DFT results

When substitutional W on the Zr site in m-ZrO2 (spin-3/2 center with charge -1 and roughly C1 symmetry) is calculated with HSE, the combined contribution of all oxygen atoms to the net spin magnetisation is 0.61 electrons, the combined contribution of all tungsten atoms to the net spin magnetisation is 2.23 electrons and the combined contribution of all zirconium atoms to the net spin magnetisation is 0.15 electrons.
When substitutional Ta on the Ti site in rutile TiO2 in P4_2/mnm, No. 136 (spin-1/2 center with charge 0 and roughly C_2v symmetry) is calculated with HSE (remark: the defect's images may have set the spin's place), the combined contribution of all oxygen atoms to the net spin magnetisation is 0.04 electrons, the combined contribution of all tantalum atoms to the net spin magnetisation is 0.00 electrons and the combined contribution of all titanium atoms to the net spin magnetisation is 0.95 electrons.
We ran r²SCAN on HSE06 geometries on Rh on Ti's site in tetragonal SrTiO3 in I4/mcm (charge +1, spin 1, about C1 symmetry) (remark: some of the distortion may be the host's own) and found that its combined contribution of all oxygen atoms to the net spin magnetisation is 0.94 electrons, its combined contribution of all rhodium atoms to the net spin magnetisation is 1.06 electrons, its combined contribution of all strontium atoms to the net spin magnetisation is 0.01 electrons and its combined contribution of all titanium atoms to the net spin magnetisation is -0.01 electrons.
When substitutional P on the Si site complexed with substitutional S on the O site in alpha-quartz SiO2 in P3_221, No. 154 (spin-1/2 center with charge 0 and roughly C1 symmetry) is calculated with PBEsol on HSE06 geometries (remark: this charge is never the stable one), the combined contribution of all oxygen atoms to the net spin magnetisation is 0.25 electrons, the combined contribution of all phosphorus atoms to the net spin magnetisation is 0.39 electrons, the combined contribution of all sulfur atoms to the net spin magnetisation is 0.33 electrons and the combined contribution of all silicon atoms to the net spin magnetisation is 0.02 electrons.
We ran HSE on substitutional Zn on the Y site in cubic Y2O3 in Ia-3, No. 206 (Q = +1, S = 1, Y site, CN 6, avg. d(Y–O) = 2.28 Å, ~C2) (remark: a lower, rearranged state exists) and found that its combined contribution of all oxygen atoms to the net spin magnetisation is 2.06 electrons, its combined contribution of all yttrium atoms to the net spin magnetisation is -0.05 electrons and its combined contribution of all zinc atoms to the net spin magnetisation is -0.01 electrons.
When substitutional Pt on the Sn site in rutile SnO2 (charge +1, spin 1/2, about D2h symmetry) is calculated with HSE, the combined contribution of all oxygen atoms to the net spin magnetisation is 0.56 electrons, the combined contribution of all platinum atoms to the net spin magnetisation is 0.45 electrons and the combined contribution of all tin atoms to the net spin magnetisation is -0.01 electrons.